Calculated properties

Cu (space group Fm-3m), free-standing 3.1 nm thick (111) film, 15 atomic layers, with 9 O atoms/nm² adsorbed in an ordered layer on the top face by DFT (r2SCAN) (remark: not checked against measurements; magnetic here, unlike the bulk, perhaps spuriously) => surface binding energy per adsorbed O atom with respect to ½ O2 (negative if favourable, not ZPE-corrected) -1.16 eV